With r2SCAN on r2SCAN+rVV10 geometries, we obtain for a surface W atom (bonded to 10 W, and to N and Ti of the adsorbate; 0.1 Å above the adsorbate-free surface's top heavy atom) beside the adsorbed product of the step Ti(NMe2)3* → Ti(NMe2)2* + NMe2* (earlier: Ti(NMe2)4 dissociates at its bond to NMe2) on pristine W(110) (adsorbate coverage of 0.88 per nm²) (remark: the product may have lower forms) an initial-state Bader charge of W (no core hole) of 0.22 e and a net Bader charge of the core-ionized tungsten atom, core-hole charge included of -0.38 e.

With DFT (r2SCAN), we obtain for Cl_Se–Mo_W in 2H-WSe2 (2H, expt. lattice, +1 charge state) an atoms-in-molecules (AIM) charge of one tungsten atom 4.2 Å from the defect's center of 1.09 e and an avg. Bader charge (2 Se sites, 4.8 Å from defect center) of -0.51 e.